{"formula": "InGeGaTe3", "sg": "I4mm", "case": "+2% biaxial strain in the (100) plane, other dimensions held", "xc": "HSE06", "remark": "doubtful: the average over energy may be far from the value at the Fermi level itself, and can even change the other way", "electronic density of states near the Fermi level (within about 0.2 eV) [states/eV per atom]": 0.335}
{"formula": "Sn2SiGe2", "sg": "R3m", "case": "at 2 GPa", "xc": "PBEsol", "electronic density of states near the Fermi level (within about 0.2 eV) [states/eV per atom]": 0.132}
{"formula": "Ga2InAgLa", "sg": "Imm2, orthorhombic", "xc": "LDA (VWN)", "electronic density of states near the Fermi level (within about 0.2 eV) [states/eV per atom]": 0.281}
{"formula": "IrOI2", "sg": "Immm", "xc": "HSE12s", "electronic density of states near the Fermi level (within about 0.2 eV) [states/eV per atom]": 0.368, "average band velocity magnitude at E_F [10⁵ m/s]": 5.265}